Task: estimate the PET-MAD-S 1.6 (machine-learned potential) result for RbSrRhF6 (space group F-43m) (remark: without LO-TO splitting).
Answer: maximum zone-center phonon frequency (no LO-TO splitting) 549 cm⁻¹